Calculated properties

When the (001) surface plane of Rh1 V4 (space group C2/m, no. 12) (15.7 Å film) is calculated with r2SCAN meta-GGA, the surface formation energy is 3.02 J m-2. When the (110) surface of YScAuAg (space group F-43m) (7.4 Å film) is calculated with r2SCAN+D3(BJ)-ATM, the surface formation energy is 1.30 J m-2. When the (100) surface of SrMg2InGe (space group I4mm) (4.5 Å film) is calculated with r2SCAN+SOC, the surface formation energy is 0.84 J m-2. We ran r2SCAN+rVV10 on the (101) surface plane of La2 O2 Sn3 Y4 (space group I4/mmm, no. 139) (13.7 Å film) and found that its surface formation energy is 1.15 J m-2. We ran DFT-LDA on the (110) surface of Ag5Zn2Ga4 (space group C2/m) (9.0 Å film) (remark: doubtful: it includes the strain energy of another functional's geometry) and found that its surface formation energy is 1.02 J m-2. When the (10-10) surface of Sr2CaAg6 (space group P6/mmm) (7.1 Å film) is calculated with PET-OMAD-S (machine-learned potential), the surface formation energy is 0.78 J m-2. When the (010) surface plane of Mo1 Nb1 P3 Ta1 (space group Amm2, no. 38) (6.5 Å film) is calculated with r2SCAN+SOC (remark: doubtful: it includes the strain energy of another functional's geometry), the surface formation energy is 2.35 J m-2. We ran r2SCAN meta-GGA on the (11-20) surface of Hf3ZrC2Sn2 (space group P3m1) (8.3 Å film) and found that its surface formation energy is 2.08 J m-2. When the (11-20) surface plane of alpha-Ga2O3 (10.0 Å film) is calculated with r2SCAN meta-GGA, the surface formation energy is 1.69 J m-2. We ran DFT (PBEsol) on the (10-10) surface plane of Fe1 P1 Ti1 (space group P-62m, no. 189) (15.3 Å film) and found that its surface formation energy is 2.93 J m-2. When the (0001) surface of RhPd (space group P-3m1) (8.9 Å film) is calculated with r2SCAN+SOC (remark: doubtful: it includes the strain energy of another functional's geometry), the surface formation energy is 1.35 J m-2. When the (11-20) surface plane of Cr1 Rb1 Se2 (space group R3m, no. 160) (3.8 Å film) is calculated with r2SCAN meta-GGA, the surface formation energy is 0.30 J m-2. We ran r2SCAN meta-GGA on the (010) surface of Ag2CdGeSe3Te (space group Cm) (8.4 Å film) and found that its surface formation energy is 0.34 J m-2. We ran DFT (PBEsol) on the (110) surface of W2Mo3 (space group I4/mmm) (4.4 Å film) and found that its surface formation energy is 3.18 J m-2. When the (010) surface plane of Mg1 Pt2 Sn3 Sr2 (space group Cm, no. 8) (11.1 Å film) is calculated with HSE06 hybrid DFT (remark: doubtful: it includes the strain energy of another functional's geometry), the surface formation energy is 0.94 J m-2. When the (010) surface plane of Ag6 Ga5 Zn1 (space group C2/m, no. 12) (8.7 Å film) is calculated with GAM (remark: doubtful: it includes the strain energy of another functional's geometry), the surface formation energy is 0.68 J m-2. When the (100) surface plane of Pd1 Ti5 (space group Cmmm, no. 65) (8.7 Å film) is calculated with r2SCAN+SOC (remark: doubtful: it includes the strain energy of another functional's geometry), the surface formation energy is 1.90 J m-2. When the (100) surface plane of Mo1 Pt4 Rh4 (space group I4/mmm, no. 139) (12.2 Å film) is calculated with r2SCAN+SOC (remark: doubtful: it includes the strain energy of another functional's geometry), the surface formation energy is 2.50 J m-2. We ran PET-OMat-S (machine-learned potential) on the (111) surface plane of B1 Co6 Hf2 (space group Fm-3m, no. 225) (12.9 Å film) and found that its surface formation energy is 2.28 J m-2. When the (001) surface plane of orthorhombic perovskite CaCrO3 (10.5 Å film) is calculated with r2SCAN meta-GGA (remark: not the ground state), the surface formation energy is 1.17 J m-2. When the (101) surface of Ba2Zn (space group I4/mcm) (13.7 Å film) is calculated with SevenNet-l3i5 (machine-learned potential), the surface formation energy is 0.19 J m-2. We ran HSE06 hybrid DFT on the (100) surface plane of ordered In0.5Al0.5S (space group C2, no. 5) (10.0 Å film) (remark: doubtful: it includes the strain energy of another functional's geometry) and found that its surface formation energy is 0.03 J m-2. When the (11-20) surface plane of As2 Ga3 In1 N2 (space group R3m, no. 160) (3.6 Å film) is calculated with DFT-LDA (remark: doubtful: it includes the strain energy of another functional's geometry), the surface formation energy is 0.20 J m-2. We ran r2SCAN+D3(BJ) on the (11-20) surface plane of Ba1 O3 Sn1 (space group R-3, no. 148) (8.5 Å film) and found that its surface formation energy is 0.93 J m-2.